Simulation summary

PBEsol on HSE06 geometries run on InGaZnO4 (space group P2/m), Ag on Ga's site, Ga and Zn ordered in rows, charge +1, spin 1/2, about Cs symmetry, nucleus: O with 1 Ga at 1.86 Å, 1 Ag at 2.00 Å and 1 Zn at 2.02 Å, 3.48 Å from the atom with the most spin, mean of 2 alike (remark: the sign means little, as η is near 1) finished: C_Q(¹⁷O) = 6.08 MHz
r2SCAN on HSE06 geometries run on monoclinic hafnium dioxide (space group P21/c), substitutional carbon impurity at the oxygen site adjacent to a substitutional carbon impurity at the oxygen site (CO–CO), charge -1, spin 1/2, on the O site with 4 Hf at a mean 2.20 Å and the O site with 3 Hf at a mean 2.08 Å, about C1 symmetry, nucleus: O with 3 Hf at 2.02 to 2.14 Å, 2.97 Å from the atom with the most spin finished: C_Q(¹⁷O) = 0.47 MHz, local spin population from Voronoi analysis = 0.028 electrons